YMo2Si2C [P4/mmm], Ga replacing Si, substituted fraction x = 1/16
functional: MACE-MPA-0 (machine-learned potential)
energy of substitution: 0.2 eV

Li2PbGeCl6 [R3], Sb replacing Ge, substituted fraction x = 1/4
functional: PBEsol
energy of substitution: 1.7 eV

Cr3Si-type Nb3Al, Cr replacing Nb, substituted fraction x = 1/24
functional: MACE-MPA-0 (machine-learned potential)
energy of substitution: 0.5 eV

CdIn2O4 [I41/amd], Ni replacing Cd, substituted fraction x = 1/4
functional: r²SCAN+rVV10
remark: doubtful: the run may have ended in a false, metastable or unconverged electronic or spin state
energy of substitution: 2.0 eV

NbAu2 [P6/mmm], Cd replacing Au, substituted fraction x = 1/18
functional: r2SCAN
energy of substitution: 0.6 eV

Y2FeIr4P3 [P-4m2], Cr replacing Fe, substituted fraction x = 1/4
functional: r2SCAN
energy of substitution: 0.6 eV

Cu2HgSnS2Te2 [Fmm2], Zn substituting for Hg, 1 in 4
functional: r2SCAN
energy of substitution: -0.9 eV

SrMnCr2O8 [P-3], Mo replacing Cr, substituted fraction x = 1/6
functional: AM05
remark: not the ground state; doubtful: it includes the strain energy of another functional's geometry
energy of substitution: -0.4 eV

A15 Cr3Ge, Mn replacing Ge, substituted fraction x = 1/8
functional: LDA
remark: doubtful
energy of substitution: 1.1 eV

Ba5Al6 [P-6m2], Rb substituting for Ba (5-fold site), 1 in 15
functional: HSE06
energy of substitution: 1.1 eV

Sb8Se3 [C2/m], Br replacing Se (3-fold site), substituted fraction x = 1/9
functional: HSE06+D3(BJ)
energy of substitution: 0.1 eV

layered hexagonal MgMoN2, Sr replacing Mg, substituted fraction x = 1/8
functional: PBEsol
energy of substitution: 2.3 eV